DFT results

amorphous HfO2 surface with an OH density of 6.7 nm⁻², reaction Hf(NMe2)4 → HfC8H24N4(H)* (in which the surface's O-H bond parts, with what it took from the surface in brackets; Hf(NMe2)4 = tetrakis(dimethylamido)hafnium) at a full inhibitor layer of methoxytrimethylsilane (bound by SiMe3(OMe) + H* → SiC3H9* + CH4O; 2.5 per nm²), supercell area 1.19 nm², p_gas = 10 Pa / transition-state theory on optB88-vdW//r2SCAN+rVV10 (remark: not checked against measurements; an unconfirmed saddle; one patch of a glass that a learned potential made; with estimated vibrations) / Arrhenius activation energy of the reaction from the adsorbed state (250 °C) 0.30 eV / log10 of the rate constant of the reaction from the adsorbed state in s⁻¹ (250 °C) 8.3 / log10 of the forward rate per site in s⁻¹, ignoring the reverse reaction (250 °C) 0.9
diamond-cubic Ge (space group Fd-3m), N on Ge's site next to Si on Ge's site, at the measured lattice, charge +1, C3v symmetry, local vibrational mode: the 2nd highest of 4, shared by the defect's N and Si, 2-fold degenerate / DFT (r2SCAN) / harmonic wavenumber 400 cm-1 / harmonic wavenumber (64-site cell, one k-point) 400 cm-1 / harmonic wavenumber (³⁰Si in place of ²⁸Si at the defect's Si) 394 cm-1 / harmonic wavenumber (¹⁵N in place of ¹⁴N at the defect's N) 395 cm-1
amorphous MoO3 with an OH density of 4.1 nm⁻², as a model of native Mo oxide, reaction [C2H5O]* + Hf(NMe2)4 → NMe2* + [C2H5O]Hf(NMe2)3 (Hf(NMe2)4 = tetrakis(dimethylamido)hafnium) at a full inhibitor layer of ethanol (bound by EtOH + OH* → C2H5O* + H2O; 3.4 per nm²), simulation cell cross-section 1.46 nm² / rev-vdW-DF2//r2SCAN+rVV10 (remark: not checked against measurements; one patch of a glass that a learned potential made) / reaction energy (from the separated reactants to the adsorbed products) -1.69 eV / reaction energy (from the separated reactants to the separated products) -0.60 eV
clean molybdenum (110) surface, reaction Hf(NMe2)4 → Hf(NMe2)3* + NMe2* (Hf(NMe2)4 = tetrakis(dimethylamido)hafnium), simulation cell cross-section 1.12 nm² / rev-vdW-DF2//r2SCAN+rVV10 (remark: not checked against measurements) / reaction energy (from the separated reactants to the adsorbed products) -3.38 eV